DFT results

Crystal; Symmetry; Theory; Mean density of states in a window of roughly ±0.2 eV centred on E_F [states/eV per atom]
orthorhombic Ti2BaN3; Immm, No. 71; TM; 0.367